Within DFT (r2SCAN), an In atom (bonded to 6 O at 2.09 to 2.28 Å) in InGaZnO$_{4}$ quenched into the amorphous state at 3 K ps⁻¹ (defect-free, melt-quenched sample 7) (remark: such values missed their lab check, which had only other elements; a learned potential made the glass) is found to have a ¹¹⁵In nuclear quadrupole coupling constant (C_Q) of -169 MHz and an electric field gradient asymmetry parameter of 0.46.